DFT results

crystal & space group & system & method & remark & E$_{surf}$ [J/m²] \\
\hline
Mg8PdAu2 & Immm & (001) surface, 6.2 Å film & PET-OMat-S (machine-learned potential) & - & 0.82 \\
SrFeN2 & P21/c & (001) surface, 12.3 Å film & PBEsol & - & 0.99 \\
Sn$_{3}$TeSe$_{3}$ & P2$_{1}$/m & (001) surface, 11.6 Å thick film & HSE06 & doubtful: it includes the strain energy of another functional's geometry & 0.15 \\
Ag2SnSe3 & Fdd2 & (010) surface, 6.4 Å film & LDA & doubtful: it includes the strain energy of another functional's geometry & 0.46 \\
Al$_{2}$Pd$_{5}$La & I4/mmm & (100) surface, 8.3 Å thick film & HSE06 & doubtful: it includes the strain energy of another functional's geometry & 1.39 \\
La2PdNiSb2 & P-6m2 & (11-20) surface, 6.7 Å film & PBEsol & - & 1.22 \\
SnYCsCl$_{6}$ & P312 & (11$\bar{2}$0) surface, 10.8 Å thick film & PBEsol & - & 0.19 \\
Ru$_{2}$LaGe$_{2}$ & I4/mmm & (100) surface, 4.3 Å thick film & HSE12s & doubtful: it includes the strain energy of another functional's geometry & 1.94 \\
SnY$_{2}$C & P6$_{3}$/mmc & (11$\bar{2}$0) surface, 5.4 Å thick film & PBEsol & - & 1.33 \\
Zn5SeTe4 & I-4m2 & (100) surface, 8.5 Å film & LDA & doubtful: it includes the strain energy of another functional's geometry & 0.48 \\
CrIn$_{2}$TeO$_{8}$ & Cmmm & (010) surface, 10.3 Å thick film & MACE-MPA-0 (machine-learned potential) & - & 0.48 \\
half-Heusler RuVSb & - & (110) surface, 8.4 Å thick film & MACE-MPA-0+D3(BJ) (machine-learned potential) & - & 1.89 \\